First-principles data

- CrF6 (chromium(VI) fluoride) in R-3, at a pressure of 1 GPa: LDA mean atomic volume 10.6 Å³/atom